DFT results

HfRhNi₄ (space group F4̄3m, No. 216), Ir_Rh, 1 in 4 | DFT-HSE06 | density of states N(E) averaged over approximately EF ± 0.4 eV 0.628 states/eV per atom
MgZr₃ (space group Pmmn, No. 59), neutral V_Mg, 32-atom cell | DFT-r2SCAN | density of states N(E) averaged over approximately EF ± 0.4 eV 1.101 states/eV per atom
CaPt2Ga2 (space group P4/nmm), neutral Pt-on-Ca antisite, 30-atom cell | rMS-RPBEl | density of states N(E) averaged over approximately EF ± 0.4 eV 0.383 states/eV per atom
Nb₂N₃ (space group Pnma, No. 62) | HISS | density of states N(E) averaged over approximately EF ± 0.4 eV 0.166 states/eV per atom
Cr3Si-type triniobium aluminide, Rh_Al, 1 in 8 | MS1 | density of states N(E) averaged over approximately EF ± 0.4 eV 1.105 states/eV per atom
Sc₃Zr (space group C2/m, No. 12) | r²SCAN+SOC | density of states N(E) averaged over approximately EF ± 0.4 eV 1.497 states/eV per atom
PbSi₃ (space group P4̄m2, No. 115), Al_Pb, 1 in 8 | DFT-r2SCAN | density of states N(E) averaged over approximately EF ± 0.4 eV 0.192 states/eV per atom
Zr₅Pb₃ (space group P6₃/mcm, No. 193), Ti_Zr (8-fold site), 1 in 20 | DFT-HSE06 | density of states N(E) averaged over approximately EF ± 0.4 eV 0.477 states/eV per atom